First-principles data

We ran transition-state theory on rev-vdW-DF2//r2SCAN+rVV10 on the reaction Si-H* + aniline → Si-NHPh* + H2 on Si0.5Ge0.5(100)-(2×1), with one H on each dimer atom (1.22 nm² cell, gas at 10 Pa) (remark: not checked against measurements; one random arrangement of the alloy) and found that its base-10 logarithm of the product desorption rate constant in s⁻¹ at 250 °C is 12.9. We ran transition-state theory on optB88-vdW//r2SCAN+rVV10 on the reaction OMe* + SiMe3(NMe2) → NMe2* + SiMe3(OMe) (SiMe3(NMe2) = (dimethylamino)trimethylsilane) on α-cristobalite SiO2(101) with 4.9 OCH3 per nm² (1.63 nm² cell, gas at 10 Pa) (remark: not checked against measurements; a lower, reacted state exists) and found that its base-10 logarithm of the product desorption rate constant in s⁻¹ at 250 °C is 12.9. We ran transition-state theory on optB88-vdW//r2SCAN+rVV10 on the reaction O-H* + MoO2Cl2 → O-MoO2Cl* + HCl at a full inhibitor layer of acetic acid (bound by AcOH + OH* → C2H3O2* + H2O; 3.4 per nm²) on a-WO3 surface (4.1 OH nm⁻²) representing the native oxide of tungsten (10 Pa gas pressure, 1.46 nm² cell) (remark: not checked against measurements; one patch of a glass that a learned potential made; with estimated vibrations) and found that its base-10 logarithm of the product desorption rate constant in s⁻¹ at 400 °C is 13.1. We ran transition-state theory on optB88-vdW//r2SCAN+rVV10 on the reaction [C5H7O2]* + Ru(tmm)(CO)3 → [C5H7O2]Ru(tmm)(CO)2* + CO (Ru(tmm)(CO)3 = tricarbonyl(trimethylenemethane)ruthenium) at a full inhibitor layer of acetylacetone (enol) (bound by Hacac + NH2* → C5H7O2* + NH3; 3.4 per nm²), less one molecule per cell, on amorphous Si3N4 surface with 4.3 NH2 nm⁻² and 4.3 NH nm⁻² (10 Pa gas pressure, 1.16 nm² cell) (remark: not checked against measurements; its edge-sharing tetrahedra may be unusually reactive; one patch of a glass that a learned potential made; the slab has a lower form; with estimated vibrations) and found that its base-10 logarithm of the product desorption rate constant in s⁻¹ at 250 °C is 12.7.